Calculated properties

[r2SCAN+U+rVV10] Fe(OH)2 (space group P-3m1): E_f = -1.3 eV per atom [expt.: formation enthalpy -137.2 kcal/mol (C6 type, 298 K)]
[r²SCAN] LiOsO3 (space group P6322): E_f = -1.5 eV per atom